{"formula": "Cu3S3Sr", "sg": "R-3, rhombohedral", "xc": "r²SCAN", "bulk modulus K [GPa]": 68}
{"formula": "Co4GaGeMn2", "sg": "R-3m, rhombohedral", "xc": "r²SCAN", "shear modulus G [GPa]": 108, "E [GPa]": 275, "Poisson's ratio σ": 0.27, "theoretical density [g/cc]": 8.85, "bulk modulus [GPa]": 203, "universal elastic anisotropy index": 0.97}